Simulation summary

We ran transition-state theory on optB88-vdW//r2SCAN+rVV10 on the reaction C2H5* → C2H4 + H* at a full inhibitor layer of iodoethane (bound by EtI → C2H5* + I*; 1.7 per nm²) on amorphous HfO$_{2}$ surface bearing 6.7 OH groups per nm² (1.19 nm² surface unit cell) (remark: r2SCAN+rVV10 missed its lab check on layers' densities and losses; one patch of a glass that a learned potential made) and found that its Arrhenius activation energy of the forward reaction (250 °C) is 1.81 eV, its log10 of the rate constant of the forward reaction in s⁻¹ (250 °C) is -4.4, its log10 of the reverse rate constant in s⁻¹ (250 °C) is 3.0, its Arrhenius activation energy of desorption of the gaseous product (250 °C) is 0.43 eV and its log10 of the rate constant of desorption of the gaseous product in s⁻¹ (250 °C) is 11.0. When adsorbed cyclo-C(CH$_{2}$CH$_{3}$)CH$_{2}$CH$_{2}$CHCH on the (111) surface of rhodium is calculated with rev-vdW-DF2 (remark: this method missed its lab check), the formation energy (against CH4(g) and H2(g)) is 4.56 eV. We ran HSE06 on interstitial O next to interstitial O in α-quartz SiO2 [P3221] (charge 0, spin 1, about C1 symmetry) and found that its net spin on all the O atoms is 2.00 electrons and its net spin on all the Si atoms is 0.00 electrons. We ran HSE06 (partly with r2SCAN force constants) + T-matrix and Boltzmann transport on Mg on In's site in zinc-blende InP [F-43m] (charge -1, no free-carrier scattering) (remark: the same calculation in r2SCAN missed its lab check on dopants that give free carriers; the defect's scattering is probably a little low; the change in the bonds probably reaches beyond the atoms calculated) and found that its threshold defect concentration (lowering the lattice thermal conductivity at 300 K by 10%) is 6.5e+18 cm⁻³ and its threshold defect concentration (lowering the lattice thermal conductivity at 300 K by 50%) is 9.3e+19 cm⁻³. We ran transition-state theory on optB88-vdW//r2SCAN+rVV10 on the reaction [C2H5O]* + MoO2Cl2 → Cl* + [C2H5O]MoO2Cl at a full inhibitor layer of ethanol (bound by EtOH → C2H5O* + H*; 5.1 per nm²) on bare TiSi$_{2}$ (C54) (001) (surface cell area 1.57 nm², p = 10 Pa) (remark: not checked against measurements; from a constrained structure, not a true saddle; other bonds change too; the slab has a lower form; the top may be a constrained point on the way into the layer; with estimated vibrations) and found that its log10 of the net rate per site in s⁻¹, ignoring competing reactions (250 °C) is -1.2, its log10 of the net rate per site in s⁻¹, ignoring competing reactions (400 °C) is -1.2 and its log10 of the net rate per site in s⁻¹, ignoring competing reactions (550 °C) is -1.1. We ran r2SCAN+rVV10 on the reaction O-H* + HfCl4 → O-HfCl3* + HCl (first ligand exchange) on hydroxylated rutile-SnO$_{2}$(110) carrying 4.7 terminal OH nm⁻² and 4.7 bridging OH nm⁻² (surface cell area 1.29 nm²) (remark: not checked against measurements; sensitive to the slab's thickness) and found that its reaction energy (from the separated reactants to the separated products) is -0.77 eV, its reaction energy (from the separated reactants to the adsorbed products, before desorption) is -1.18 eV and its desorption energy of the gaseous product is 0.42 eV. When the gas-phase dissociation SiH3(SMe) → SiH3 + SMe is calculated with r2SCAN-D4//ωB97X-D3(BJ) (remark: not checked against measurements), the bond dissociation energy at 0 K is 3.38 eV. When an O atom (bonded to 2 Ga and 1 Zn; 3.86 Å from the defect) at interstitial H (charge -1; as a hydroxyl; nearest metals Zn at 2.2 Å, Ga at 2.2 Å, Ga at 2.6 Å, Zn at 2.8 Å and In at 3.1 Å) in InGaZnO$_{4}$ with an amorphous structure is calculated with r2SCAN (remark: not checked against measurements; a learned potential made the glass; metals trap two of the electrons, and in HSE06 such forms are almost never as stable as charge +1; includes a lasting rearrangement of the glass; without the cell's charged background, about 0.2 eV higher per unit of positive charge; with the core hole its sign may differ), the initial-state O 1s binding-energy shift (relative to its element's mean in the defect-free film) is -0.05 eV and the initial-state O 1s binding-energy shift (relative to the same atom without the defect) is -0.05 eV. We ran LDA + Kubo-Greenwood on PBEsol geometries on a random distribution of Ru on the Si sublattice of Ru$_{2}$Si [Pnma] (6.2 defects per 100 lattice sites, i.e. 19% of the Si sublattice, static lattice, directionally averaged) (remark: not checked against measurements) and found that its residual resistivity is 136 μΩ cm and its residual resistivity per defect concentration is 22 μΩ cm per % of sites. We ran B2GP-PLYP-D3(BJ)//ωB97X-D3(BJ) on the gas-phase dissociative ionization e⁻ + Ni(EtCp)(OH) → Ni(OH)⁺ + EtCp + 2 e⁻ (remark: not checked against measurements) and found that its thermochemical threshold energy at 0 K is 11.86 eV. When the reaction NH3* → NH2* + H* on Ru(0001) precovered with 1.3 dmpd per nm² (1.59 nm² cell, dmpd: 2,4-dimethylpentadienyl) is calculated with r2SCAN+rVV10//rev-vdW-DF2 (remark: the same calculation in rev-vdW-DF2 missed its lab check on clean surfaces' barriers), the activation barrier from the adsorbed reactant is 1.13 eV and the reverse activation barrier from the separately adsorbed products is 1.52 eV. When the etch step (*Si)SiBr3 → *SiBr + SiBr2(g) (SiBr2 leaving; once the site has reacted with 2 HBr) on Si(100)-(2×1), with one H on each dimer atom (1.18 nm² cell) is calculated with RPBE//r2SCAN+rVV10 (remark: r2SCAN+rVV10 missed its lab check on barriers; may include the relief of strain in an etched pit; the saddle may be that of another motion), the reverse barrier (from the adsorbed products) is 0.46 eV. When an intermediate of the gas-phase ligand exchange MoCl4 + Al(CH3)3 → Mo(CH3)Cl3 + Al(CH3)2Cl (triplet, with both the old and the new bonds) is calculated with r2SCAN-D4//ωB97X-D3(BJ) (ωB97X-V for some structures) (remark: not checked against measurements), the enthalpy at 298 K relative to the separated reactants is -82.6 kJ/mol. We ran HSE06-D3//r2SCAN+rVV10 on W(NtBu)2(NMe2)2 adsorbed on hydroxylated hexagonal La2O3(0001), with 10.0 OH per nm² (molecularly adsorbed at 0.83 per nm²) (remark: not checked against measurements; one of several forms of this termination; the surface is metastable, as it has a lower form; a bond of the surface opens) and found that its adsorption energy (negative if bound) is -1.75 eV. We ran rev-vdW-DF2//r2SCAN+rVV10 on the reaction H* + H* → H2(g) (recombinative desorption) at facing atoms of two dimer rows (Si-H and Ge-H) on H-passivated Si(001)-(2×1) (surface cell area 2.36 nm²) (remark: r2SCAN+rVV10 missed its lab check on barriers; the path was followed in a higher electronic state) and found that its activation barrier is 2.03 eV and its reverse barrier (from the adsorbed products) is 0.13 eV. When the reaction Si-O + H2O → Si-OH + H-O of one molecule with one Si-O bond in amorphous-phase ZrSiO$_{4}$ (one typical bond, r(Si–O) = 1.67 Å, CN(attacked Si) = 4 O, CN(leaving O) = 1 Si + 2 Zr, θ at O = 126°, 129° relative to the bond) is calculated with transition-state theory on r2SCAN+rVV10 (remark: not checked against measurements; a learned potential made the glass; other bonds change too; may be several orders of magnitude too high; the search is unsure in glasses with a metal; the attacked bond doesn't fully break; no tunnelling or back reaction), the log10 of the rate per bond in s⁻¹ (in equilibrium with the gas at 1 bar, 25 °C) is -23.5.